Computed values

crystal	method	remark	distance to the nearest Ir atom (at its lowest site) [Å]	height above the clean surface's outermost atom (at its lowest site) [Å]	Bader charge (at its lowest site) [e]	magnitude of its Hirshfeld spin moment (at its lowest site) [μB]
Mo/Ir(111) (single Mo adatom, 0.25 ML S)	r²SCAN+rVV10	the adatom is metastable, as it's lower once it enters or rearranges the surface; the added element's arrangement is assumed	2.25	0.17	1.07	0.00